DFT results

[vdW-DF-C09] PdAuSn8 (C222), -0.8% [010] uniaxial strain (remark: doubtful): density of states N(E) averaged over approximately E_F ± 0.2 eV = 0.407 states/eV per atom
[TPSS] TiMoN2 (P-3m1): density of states N(E) averaged over approximately E_F ± 0.2 eV = 0.284 states/eV per atom, average Fermi velocity = 3.665 10⁵ m/s
[DFT-PBE] HfSnO2S2 (Cmmm), at 16 GPa: density of states N(E) averaged over approximately E_F ± 0.2 eV = 0.126 states/eV per atom
[DFT-PBE] LaB6 (Pm-3m), +3% biaxial strain in the (001) plane, other dimensions held: density of states N(E) averaged over approximately E_F ± 0.2 eV = 0.137 states/eV per atom
[DFT-PBEsol] InGa4AsSb4 (R3m), +2% biaxial strain in the (0001) plane, other dimensions held: density of states N(E) averaged over approximately E_F ± 0.2 eV = 0.057 states/eV per atom, energy difference ΔE with respect to the unstrained lattice = 7.973 meV/atom, average in-plane stress (tensile positive) = 2.236 GPa
[DFT-PBEsol] LiOsSn2O6 (Fm-3m): density of states N(E) averaged over approximately E_F ± 0.2 eV = 0.289 states/eV per atom
[PBEsol+SOC] HfSiGe2 (R3m) (remark: doubtful): density of states N(E) averaged over approximately E_F ± 0.2 eV = 0.331 states/eV per atom
[DFT-PBEsol] ZrTi3Si3Ge (Pm): density of states N(E) averaged over approximately E_F ± 0.2 eV = 0.364 states/eV per atom
[SCAN] VSe (P63mc): density of states N(E) averaged over approximately E_F ± 0.2 eV = 0.478 states/eV per atom, average Fermi velocity = 3.615 10⁵ m/s, spin polarization around the Fermi energy = 99.99 %, maximum site-projected spin moment = 2.651 μB
[DFT-PBEsol] theta-Al2Cu (I4/mcm), +1% biaxial strain in the (001) plane (remark: doubtful: the k-mesh, or the interpolation on it, may be too coarse): density of states N(E) averaged over approximately E_F ± 0.2 eV = 0.331 states/eV per atom
[DFT-PBEsol] TiAl2 (Cmmm), -1.2% biaxial strain in the (001) plane: density of states N(E) averaged over approximately E_F ± 0.2 eV = 0.424 states/eV per atom, energy difference ΔE with respect to the unstrained lattice = 3.337 meV/atom, average in-plane stress (tensile positive) = -2.818 GPa
[DFT-PBE] EuRu2Ge2 (I4/mmm) (remark: doubtful): density of states N(E) averaged over approximately E_F ± 0.2 eV = 1.194 states/eV per atom, spin polarization around the Fermi energy = 53.94 %
[rSCAN] hexagonal MnAs: density of states N(E) averaged over approximately E_F ± 0.2 eV = 0.412 states/eV per atom, average Fermi velocity = 5.597 10⁵ m/s, spin polarization around the Fermi energy = 12.01 %, maximum site-projected spin moment = 3.748 μB; vs experimental value: ordered moment 3.5 μB (NiAs type, powder, for Mn, 130 K, magnetic form factor extrapolated to zero scattering vector, neutron diffraction)
[DFT-PBEsol] HfZr5Au2Ag (Fmm2), +4.5% equibiaxial strain in (001), other strain components zero: density of states N(E) averaged over approximately E_F ± 0.2 eV = 0.647 states/eV per atom, energy difference ΔE with respect to the unstrained lattice = 60.86 meV/atom, average in-plane stress (tensile positive) = 9.797 GPa
[DFT (LDA)] Ru2B3 (P63/mmc): density of states N(E) averaged over approximately E_F ± 0.2 eV = 0.202 states/eV per atom
[DFT-PBEsol] ordered Rb0.5Li0.5Au (P4/mmm): density of states N(E) averaged over approximately E_F ± 0.2 eV = 0.208 states/eV per atom